Simulation summary

DD-PBE0 on HSE06 geometries predicts that Ir on Hf's site in monoclinic HfO2 (P21/c) (charge 0, spin 1/2, about C1 symmetry, nucleus: Hf with 7 O at 2.05 to 2.29 Å, 3.35 Å from the atom with the most spin) has a net unpaired spin inside the atomic Voronoi polyhedron of 0.001 electrons.